Simulation summary

- 4-layer WSe2 with AbA BcB CbC BcB stacking, stacking notation starts at the bottom, capitals mark anions: LDA (remark: not checked against measurements) atom-averaged electrostatic potential of layer 2 minus that of layer 1 (counting from the bottom) -50.6 mV, atom-averaged electrostatic potential of layer 3 minus that of layer 2 (counting from the bottom) -1.3 mV, atom-averaged electrostatic potential of layer 4 minus that of layer 3 (counting from the bottom) -13.2 mV
- 5-layer stack of WS2 in AbA BcB AbA BcB CaC stacking, stacking notation starts at the bottom, capitals mark anions: rev-vdW-DF2 (remark: not checked against measurements) atom-averaged electrostatic potential of layer 2 minus that of layer 1 (counting from the bottom) -51.4 mV, atom-averaged electrostatic potential of layer 3 minus that of layer 2 (counting from the bottom) 60.0 mV, atom-averaged electrostatic potential of layer 4 minus that of layer 3 (counting from the bottom) -60.9 mV, atom-averaged electrostatic potential of layer 5 minus that of layer 4 (counting from the bottom) -68.9 mV
- 4-layer stack of BN in Ab Bc Cb Ba stacking, stacking notation starts at the bottom, capitals mark anions: LDA (remark: not checked against measurements) atom-averaged electrostatic potential of layer 2 minus that of layer 1 (counting from the bottom) 161.3 mV, atom-averaged electrostatic potential of layer 3 minus that of layer 2 (counting from the bottom) 7.0 mV, atom-averaged electrostatic potential of layer 4 minus that of layer 3 (counting from the bottom) 129.3 mV